Calculated properties

compound & symmetry & system & method & remark & result \\
\hline
cubic K2ReBr6 & Fm-3m & +2% biaxial strain in the (111) plane, other dimensions held & optB86b-vdW & not the ground state & largest spin moment on one atom 2.352 μB \\
Ge2SiN4 & Imma & - & DFT (r2SCAN) & - & calculated band gap 2.86 eV \\
Cd4S2SeTe & P3m1 & +1.2% shear strain between [0001] and [1-100] & DFT (PBEsol) & - & energy relative to the unstrained cell 0.137 meV/atom; shear stress 0.146 GPa \\
monoclinic Ge$_8$Si$_3$Sn$_3$ & Cm & +1.5% uniaxial strain along [001] & DFT (PBE) & - & lattice constant a 13.75 Å; lattice constant b 4.128 Å; lattice constant c 12.73 Å; density 4.724 g/cm³; mean distance to the nearest neighbour 2.501 Å; shortest distance from Sn to its first shell of neighbours 2.594 Å \\
delafossite copper aluminum oxide & R$\bar{3}$m & - & DFT (PBEsol) & - & mean electron effective mass 0.69 m_e \\
rhombohedral CaCoCr$_3$O$_8$ & R$\bar{3}$m & - & PBE+U & - & lattice constant a 5.813 Å; lattice constant c 16.74 Å \\
rhombohedral C$_2$NbV & R3m & - & PET-OMAD-S (machine-learned potential) & - & bulk modulus 204 GPa \\
rhombohedral BiCuHN & R3m & - & r²SCAN+rVV10 & - & calculated band gap 0.27 eV \\
CrS$_4$Ta & - & free-standing 2D crystal & DFT (r2SCAN) & not the ground state & density of states within about 0.2 eV of the Fermi level 0.206 states/eV per atom; spin polarisation near the Fermi level 41.10 %; largest spin moment on one atom 2.802 μB \\
trigonal C$_2$Mo$_3$N$_4$Zr$_3$ & P3m1 & - & MS2 & - & density of states within about 0.4 eV of the Fermi level 0.444 states/eV per atom \\
rhombohedral C$_7$GeSi$_6$ & R3m & at 4.5 GPa & vdW-DF-cx & - & calculated band gap 0.00 eV \\
monoclinic ordered GaAs$_{0.75}$P$_{0.25}$ & Cm & -3% biaxial strain in the (001) plane & r²SCAN+D3(BJ) & - & hole mass (harmonic mean over directions) 0.215 m_e; energy relative to the unstrained cell 20.05 meV/atom; mean in-plane stress, positive in tension -5.082 GPa \\